| Crystal | Symmetry | Functional | Result |
|---|---|---|---|
| BeHg4S5 | I-4 | DFT (r2SCAN) | volume 23.1 Å³/atom |
| KO2Cl | Cmcm, #63 | DFT (r2SCAN) | mean electronic relative permittivity 2.496; long-wavelength refractive index (mean over directions) 1.580 |